Relaxed structures from a DFT study of As on Ga's site at the P core of the Lomer edge dislocation in GaP (F-43m)

They can include metastable forms and reference structures, such as a clean host or a free molecule. Learned potentials proposed many of the starting structures, and made any amorphous part.

The defect in the dipole's cell (AsGa279P280, charge -2), relaxed in r2SCAN:
560
Lattice="19.1433 -19.3605 -1.9294 19.1434 19.3605 1.9258 0 0 15.4207" pbc="T T T"
Ga 19.18 -17.295 0.001
P 21.194 -15.917 0
P 17.39 -15.844 0.008
Ga 19.665 -11.765 -0.001
Ga 23.496 -11.808 -0.001
Ga 15.91 -11.674 -0.001
Ga 12.147 -11.512 -0.001
P 25.489 -10.468 0
P 21.599 -10.385 -0.002
P 10.208 -10.257 -0.001
P 14.078 -10.263 -0.001
P 17.821 -10.338 -0.001
Ga 8.297 -6.418 -0.001
Ga 12.121 -6.417 -0.001
Ga 15.873 -6.312 -0.001
Ga 19.597 -6.22 -0.001
Ga 23.472 -6.194 -0.003
Ga 27.377 -6.173 0.02
Ga 31.365 -6.169 0.013
P 10.209 -5.163 -0.001
P 6.463 -5.026 -0.001
P 13.955 -5.026 -0.001
P 29.36 -4.85 0.026
P 17.655 -4.841 -0.003
P 21.466 -4.825 -0.007
P 25.371 -4.766 -0.022
P 33.364 -4.762 -0.027
Ga 8.998 -1.192 0
Ga 11.417 -1.192 0
Ga 5.335 -0.789 0.001
Ga 15.078 -0.788 0
Ga 1.488 -0.707 0.001
Ga 18.923 -0.705 0
Ga 22.789 -0.654 -0.006
Ga 35.899 -0.656 -0.006
Ga 26.631 -0.492 -0.004
Ga 29.375 -3.252 1.843
P 18.788 -18.646 1.924
Ga 21.4 -14.552 1.927
Ga 17.596 -14.495 1.933
P 23.407 -13.206 1.927
P 19.553 -13.13 1.929
P 15.835 -12.996 1.928
Ga 25.477 -9.053 1.944
Ga 10.208 -8.967 1.926
Ga 14.07 -8.97 1.926
Ga 17.826 -8.997 1.927
Ga 21.606 -8.992 1.925
P 8.274 -7.706 1.927
P 12.142 -7.706 1.927
P 15.947 -7.627 1.927
P 19.69 -7.592 1.926
P 23.535 -7.615 1.923
P 27.394 -7.623 1.949
Ga 10.208 -3.884 1.927
Ga 6.578 -3.717 1.927
Ga 13.839 -3.717 1.927
Ga 17.466 -3.482 1.925
Ga 21.29 -3.45 1.92
Ga 25.233 -3.375 1.905
Ga 33.469 -3.377 1.907
P 8.452 -2.431 1.927
P 11.963 -2.431 1.927
P 4.922 -2.128 1.927
P 15.494 -2.128 1.925
P 19.281 -2.061 1.923
P 23.141 -2.027 1.917
P 35.561 -2.029 1.917
P 27.136 -1.91 1.88
P 31.57 -1.911 1.881
Ga 7.864 1.833 1.928
Ga 12.549 1.833 1.928
Ga 3.894 2.016 1.929
Ga 16.518 2.017 1.928
Ga 20.372 2.069 1.931
Ga 34.563 2.144 1.935
Ga 24.117 2.161 1.95
Ga 27.699 2.568 1.909
Ga 30.999 2.56 1.906
P 10.206 2.983 1.928
P 5.996 3.33 1.928
P 14.416 3.331 1.928
P 18.359 3.448 1.929
P 22.153 3.531 1.942
P 25.751 3.77 1.93
P 32.944 3.766 1.927
P 29.352 4.117 1.927
Ga 8.27 7.414 1.928
Ga 12.145 7.413 1.928
Ga 16.063 7.552 1.929
Ga 19.894 7.597 1.928
Ga 23.649 7.689 1.927
Ga 27.413 7.848 1.925
P 10.209 8.872 1.928
P 14.07 8.892 1.93
P 17.96 8.976 1.928
P 21.738 9.024 1.926
P 25.482 9.098 1.926
Ga 23.689 13.049 1.926
Ga 19.969 13.14 1.927
Ga 16.105 13.162 1.923
P 18.102 14.534 1.923
P 21.908 14.52 1.925
Ga 23.461 -6.207 3.848
Ga 27.381 -6.143 3.842
Ga 31.316 -6.133 3.842
P 25.361 -4.771 3.845
P 33.341 -4.771 3.846
P 29.347 -4.659 3.823
Ga 22.838 -0.67 3.847
Ga 35.863 -0.671 3.847
Ga 26.79 -0.593 3.832
Ga 31.911 -0.594 3.831
P 24.651 0.797 3.85
P 34.048 0.793 3.849
P 28.228 1.291 3.847
P 30.471 1.289 3.846
Ga 18.271 15.912 3.849
Ga 19.166 -17.303 3.853
P 17.368 -15.862 3.853
P 21.183 -15.923 3.851
Ga 19.666 -11.762 3.854
Ga 23.489 -11.816 3.86
Ga 15.908 -11.672 3.854
Ga 12.146 -11.509 3.854
P 25.482 -10.48 3.865
P 21.599 -10.384 3.853
P 10.208 -10.254 3.855
P 14.077 -10.261 3.854
P 17.82 -10.337 3.854
Ga 8.295 -6.416 3.855
Ga 12.121 -6.416 3.854
Ga 15.875 -6.31 3.854
Ga 19.599 -6.22 3.853
P 10.208 -5.163 3.854
P 6.46 -5.025 3.855
P 13.956 -5.026 3.854
P 17.659 -4.84 3.853
P 21.473 -4.826 3.851
Ga 8.997 -1.191 3.854
Ga 11.419 -1.192 3.855
Ga 5.325 -0.791 3.855
Ga 15.091 -0.79 3.854
Ga 1.467 -0.713 3.854
Ga 18.949 -0.713 3.852
P 7.428 0.513 3.854
P 12.987 0.513 3.853
P 3.522 0.666 3.855
P 16.893 0.667 3.853
P 20.77 0.717 3.852
Ga 10.207 4.45 3.856
Ga 6.154 4.713 3.856
Ga 14.259 4.714 3.856
Ga 18.155 4.811 3.857
Ga 21.955 4.874 3.867
Ga 25.66 5.09 3.853
Ga 33.04 5.087 3.851
Ga 29.352 5.359 3.853
P 8.248 5.965 3.856
P 12.166 5.965 3.856
P 16.148 6.157 3.857
P 20 6.237 3.86
P 23.721 6.368 3.856
P 27.42 6.571 3.855
P 31.283 6.571 3.854
Ga 10.204 10.311 3.863
Ga 14.079 10.315 3.867
Ga 17.952 10.37 3.853
Ga 21.733 10.364 3.854
Ga 25.49 10.391 3.853
P 16.025 11.748 3.851
P 23.612 11.734 3.853
P 12.159 11.755 3.868
P 19.869 11.77 3.854
Ga 22.094 15.878 3.853
P 20.279 17.298 3.852
P 18.788 -18.646 5.782
Ga 21.395 -14.559 5.779
Ga 17.595 -14.496 5.773
P 23.4 -13.217 5.779
P 19.552 -13.132 5.777
P 15.834 -12.997 5.78
Ga 10.208 -8.966 5.783
Ga 14.07 -8.969 5.782
Ga 17.827 -8.997 5.781
Ga 21.607 -8.994 5.781
Ga 25.488 -9.03 5.78
P 8.273 -7.705 5.783
P 12.142 -7.706 5.782
P 15.949 -7.626 5.782
P 19.693 -7.59 5.781
P 23.536 -7.611 5.781
P 27.418 -7.569 5.78
Ga 10.208 -3.883 5.782
Ga 6.576 -3.716 5.782
Ga 13.84 -3.717 5.782
Ga 17.47 -3.482 5.781
Ga 21.295 -3.452 5.781
Ga 25.234 -3.381 5.78
Ga 33.466 -3.378 5.78
Ga 29.346 -3.25 5.78
P 8.452 -2.431 5.782
P 11.964 -2.431 5.782
P 4.918 -2.129 5.782
P 15.498 -2.129 5.781
P 19.288 -2.063 5.781
P 23.15 -2.031 5.781
P 35.552 -2.032 5.779
P 27.153 -1.928 5.78
P 31.545 -1.929 5.78
Ga 7.861 1.83 5.782
Ga 12.555 1.829 5.781
Ga 3.886 2.012 5.782
Ga 16.529 2.012 5.781
Ga 20.391 2.06 5.78
Ga 24.174 2.116 5.781
Ga 34.528 2.115 5.779
Ga 27.7 2.563 5.78
Ga 31 2.56 5.78
P 10.207 2.979 5.781
P 5.991 3.326 5.781
P 14.424 3.326 5.781
P 18.374 3.44 5.78
P 22.189 3.501 5.781
P 25.759 3.769 5.78
P 32.941 3.767 5.78
P 29.351 4.112 5.78
Ga 8.269 7.409 5.786
Ga 12.145 7.409 5.786
Ga 16.064 7.55 5.787
Ga 19.887 7.605 5.782
Ga 23.65 7.692 5.781
Ga 27.413 7.852 5.781
P 10.209 8.867 5.788
P 14.071 8.888 5.792
P 17.955 8.981 5.782
P 21.736 9.026 5.782
P 25.482 9.101 5.781
Ga 19.96 13.141 5.781
Ga 23.685 13.051 5.781
Ga 16.098 13.154 5.778
P 18.086 14.535 5.779
P 21.9 14.52 5.781
Ga 19.179 -17.297 7.707
P 21.192 -15.919 7.708
P 17.39 -15.845 7.699
Ga 19.663 -11.767 7.706
Ga 23.489 -11.817 7.7
Ga 15.909 -11.674 7.708
Ga 12.146 -11.513 7.709
P 25.482 -10.481 7.695
P 21.597 -10.387 7.707
P 10.208 -10.258 7.709
P 14.077 -10.263 7.708
P 17.82 -10.338 7.708
Ga 8.295 -6.416 7.71
Ga 12.121 -6.416 7.71
Ga 15.875 -6.31 7.709
Ga 19.599 -6.22 7.709
Ga 23.461 -6.208 7.712
Ga 27.381 -6.143 7.718
Ga 31.316 -6.134 7.718
P 10.208 -5.162 7.71
P 6.46 -5.025 7.71
P 13.957 -5.026 7.709
P 17.659 -4.84 7.709
P 21.473 -4.826 7.711
P 25.361 -4.771 7.716
P 33.341 -4.771 7.714
P 29.347 -4.659 7.737
Ga 8.997 -1.191 7.709
Ga 11.419 -1.192 7.709
Ga 5.325 -0.791 7.71
Ga 15.091 -0.791 7.709
Ga 1.467 -0.713 7.711
Ga 18.949 -0.713 7.71
Ga 22.838 -0.67 7.714
Ga 35.863 -0.671 7.711
Ga 26.79 -0.593 7.729
Ga 31.911 -0.594 7.729
P 7.428 0.513 7.71
P 12.987 0.513 7.709
P 3.522 0.666 7.71
P 16.893 0.667 7.709
P 20.769 0.717 7.709
P 24.651 0.797 7.712
P 34.048 0.793 7.709
P 28.228 1.291 7.714
P 30.471 1.289 7.714
Ga 10.207 4.445 7.708
Ga 6.153 4.709 7.709
Ga 14.261 4.709 7.708
Ga 18.159 4.807 7.706
Ga 21.956 4.873 7.696
Ga 25.661 5.09 7.708
Ga 33.039 5.086 7.709
Ga 29.351 5.358 7.707
P 8.248 5.958 7.709
P 12.167 5.957 7.708
P 16.153 6.149 7.708
P 20.001 6.236 7.702
P 23.721 6.367 7.706
P 27.42 6.57 7.706
P 31.283 6.57 7.706
Ga 10.207 10.323 7.709
Ga 14.068 10.335 7.709
Ga 17.95 10.369 7.71
Ga 21.731 10.366 7.708
Ga 25.489 10.392 7.709
P 23.61 11.735 7.708
P 12.137 11.795 7.709
P 16.021 11.751 7.71
P 19.865 11.772 7.709
Ga 18.264 15.909 7.709
Ga 22.089 15.878 7.709
P 20.271 17.297 7.708
P 18.814 -18.637 9.635
Ga 21.403 -14.551 9.635
Ga 17.597 -14.496 9.634
P 23.409 -13.205 9.634
P 19.554 -13.131 9.635
P 15.836 -12.997 9.636
Ga 25.477 -9.054 9.616
Ga 10.208 -8.969 9.637
Ga 14.069 -8.972 9.636
Ga 17.826 -8.998 9.636
Ga 21.606 -8.994 9.636
P 8.274 -7.708 9.637
P 12.142 -7.708 9.636
P 15.947 -7.628 9.636
P 19.69 -7.592 9.636
P 23.534 -7.616 9.638
P 27.394 -7.624 9.611
Ga 10.208 -3.883 9.637
Ga 6.577 -3.717 9.637
Ga 13.839 -3.717 9.637
Ga 17.466 -3.482 9.637
Ga 21.29 -3.45 9.642
P 8.452 -2.431 9.636
P 11.963 -2.431 9.637
P 4.921 -2.128 9.638
P 15.494 -2.128 9.637
P 19.281 -2.061 9.639
P 23.141 -2.026 9.645
P 35.561 -2.029 9.642
Ga 7.864 1.831 9.636
Ga 12.55 1.831 9.636
Ga 3.893 2.014 9.636
Ga 16.519 2.016 9.634
Ga 20.373 2.068 9.632
Ga 34.563 2.143 9.623
Ga 24.117 2.16 9.612
P 10.206 2.98 9.637
P 5.995 3.327 9.637
P 14.418 3.328 9.636
P 18.361 3.445 9.635
P 22.154 3.531 9.62
P 25.751 3.769 9.631
P 32.944 3.766 9.633
P 29.352 4.116 9.633
Ga 8.269 7.408 9.633
Ga 12.146 7.408 9.632
Ga 16.065 7.549 9.63
Ga 19.894 7.597 9.633
Ga 23.649 7.688 9.634
Ga 27.412 7.848 9.635
P 10.21 8.867 9.63
P 14.072 8.887 9.627
P 17.959 8.976 9.635
P 21.737 9.024 9.635
P 25.481 9.097 9.635
Ga 19.96 13.141 9.637
Ga 23.684 13.051 9.636
Ga 16.098 13.154 9.641
P 18.086 14.535 9.638
P 21.9 14.52 9.637
Ga 25.233 -3.375 9.656
Ga 33.469 -3.377 9.653
Ga 29.376 -3.252 9.717
P 27.136 -1.911 9.68
P 31.57 -1.911 9.679
Ga 27.699 2.568 9.651
Ga 30.999 2.559 9.654
Ga 27.376 -6.173 11.54
Ga 31.366 -6.17 11.547
P 29.36 -4.85 11.534
P 34.113 0.839 11.542
P 24.558 0.863 11.527
Ga 19.184 -17.293 11.564
P 21.197 -15.915 11.564
P 17.39 -15.847 11.564
Ga 19.666 -11.765 11.564
Ga 23.497 -11.808 11.563
Ga 15.91 -11.674 11.564
Ga 12.147 -11.514 11.564
P 25.489 -10.468 11.561
P 21.599 -10.385 11.564
P 10.208 -10.259 11.564
P 14.078 -10.264 11.564
P 17.822 -10.338 11.564
Ga 8.297 -6.418 11.564
Ga 12.121 -6.418 11.564
Ga 15.873 -6.312 11.563
Ga 19.597 -6.22 11.563
Ga 23.472 -6.195 11.564
P 10.208 -5.164 11.564
P 6.463 -5.026 11.564
P 13.955 -5.027 11.564
P 17.655 -4.841 11.565
P 21.466 -4.825 11.569
P 25.37 -4.766 11.582
P 33.365 -4.763 11.587
Ga 8.998 -1.192 11.564
Ga 11.417 -1.192 11.564
Ga 5.335 -0.789 11.565
Ga 15.079 -0.788 11.563
Ga 1.487 -0.707 11.564
Ga 18.924 -0.706 11.563
Ga 22.79 -0.654 11.568
Ga 35.899 -0.657 11.565
Ga 32.039 -0.555 11.625
Ga 26.631 -0.493 11.565
P 7.433 0.515 11.565
P 12.98 0.516 11.564
P 3.535 0.67 11.565
P 16.877 0.672 11.563
P 20.737 0.729 11.561
P 28.225 1.283 11.566
P 30.478 1.267 11.565
Ga 10.207 4.451 11.563
Ga 6.156 4.714 11.564
Ga 14.258 4.714 11.563
Ga 18.153 4.812 11.562
Ga 21.957 4.871 11.561
Ga 25.657 5.085 11.562
Ga 33.042 5.083 11.564
Ga 29.351 5.358 11.563
P 8.249 5.965 11.564
P 12.165 5.965 11.563
P 16.147 6.157 11.562
P 20 6.234 11.562
P 23.72 6.366 11.563
P 27.417 6.567 11.562
P 31.284 6.568 11.562
Ga 10.204 10.311 11.556
Ga 14.079 10.314 11.551
Ga 17.954 10.367 11.563
Ga 21.733 10.363 11.562
Ga 25.49 10.389 11.563
P 16.026 11.746 11.566
P 23.612 11.733 11.562
P 12.159 11.754 11.551
P 19.869 11.769 11.563
Ga 18.271 15.912 11.568
Ga 22.094 15.878 11.565
P 20.278 17.299 11.565
P 18.815 -18.636 13.493
Ga 21.404 -14.551 13.492
Ga 17.597 -14.496 13.494
P 23.409 -13.204 13.491
P 19.554 -13.13 13.493
P 15.836 -12.997 13.492
Ga 10.209 -8.969 13.492
Ga 14.07 -8.971 13.492
Ga 17.828 -8.997 13.492
Ga 21.61 -8.991 13.491
Ga 25.492 -9.032 13.491
P 8.274 -7.708 13.492
P 12.142 -7.708 13.492
P 15.948 -7.627 13.492
P 19.692 -7.591 13.491
P 23.538 -7.611 13.491
P 27.413 -7.587 13.491
Ga 10.207 -3.885 13.492
Ga 6.585 -3.719 13.492
Ga 13.829 -3.719 13.492
As 28.809 -3.636 13.49
Ga 17.438 -3.482 13.491
Ga 21.228 -3.438 13.491
Ga 25.15 -3.319 13.491
Ga 33.541 -3.29 13.49
P 8.455 -2.43 13.492
P 11.958 -2.431 13.492
P 4.936 -2.126 13.493
P 15.476 -2.125 13.492
P 19.237 -2.055 13.492
P 23.046 -2.015 13.492
P 35.643 -2.022 13.49
P 31.717 -1.858 13.49
P 26.817 -1.714 13.491
Ga 7.866 1.833 13.492
Ga 12.547 1.834 13.492
Ga 3.897 2.017 13.493
Ga 16.516 2.018 13.492
Ga 20.37 2.07 13.491
Ga 24.135 2.15 13.491
Ga 34.56 2.14 13.49
Ga 27.705 2.563 13.49
Ga 30.993 2.555 13.491
P 10.206 2.984 13.492
P 5.998 3.331 13.493
P 14.415 3.332 13.492
P 18.357 3.449 13.492
P 22.162 3.52 13.491
P 25.757 3.768 13.491
P 32.94 3.762 13.49
P 29.352 4.118 13.49
Ga 8.27 7.414 13.492
Ga 12.145 7.413 13.491
Ga 16.062 7.552 13.491
Ga 19.892 7.598 13.491
Ga 23.648 7.689 13.491
Ga 27.412 7.846 13.491
P 10.209 8.872 13.491
P 14.07 8.892 13.489
P 17.959 8.976 13.491
P 21.737 9.024 13.491
P 25.481 9.097 13.491
Ga 23.689 13.048 13.49
Ga 19.969 13.139 13.491
Ga 16.105 13.161 13.495
P 18.102 14.534 13.494
P 21.908 14.52 13.492
Ga 32.038 -0.555 15.355
P 7.434 0.516 15.421
P 12.98 0.517 15.42
P 3.536 0.671 15.422
P 16.876 0.673 15.421
P 20.736 0.73 15.423
P 34.113 0.839 15.437
P 28.225 1.283 15.415
P 30.478 1.267 15.416
Ga 10.207 4.452 15.421
Ga 6.156 4.715 15.421
Ga 14.257 4.715 15.42
Ga 18.152 4.812 15.421
Ga 21.956 4.871 15.422
Ga 25.657 5.086 15.419
Ga 33.042 5.083 15.417
Ga 29.351 5.358 15.418
P 8.249 5.966 15.421
P 12.165 5.966 15.42
P 16.147 6.158 15.42
P 20 6.234 15.42
P 23.72 6.367 15.419
P 27.417 6.567 15.419
P 31.284 6.568 15.419
Ga 10.207 10.323 15.42
Ga 14.078 10.322 15.42
Ga 17.955 10.367 15.42
Ga 21.734 10.363 15.419
Ga 25.491 10.389 15.419
P 16.03 11.746 15.42
P 23.613 11.733 15.419
P 12.162 11.766 15.42
P 19.871 11.769 15.419
Ga 18.323 15.916 15.419
Ga 22.117 15.878 15.419
P 20.314 17.303 15.419
P 24.557 0.863 15.456
